crystal & system & method & remark & Bader charge of the reacting Ti atom at the transition state [e] & Bader charge of the reacting Mo atom at the transition state [e] & Bader charge of the reacting Cl atom at the transition state [e] \\
\hline
clean TiN (100) facet & reaction MoCl5 → MoCl4* + Cl* at a full inhibitor layer of benzenethiol (bound by PhSH → C6H5S* + ½ H2; 2.8 per nm²), 1.78 nm² cell & r²SCAN+rVV10 & the inhibitors move aside, over an unknown barrier & 1.96 & 1.62 & -0.64 \\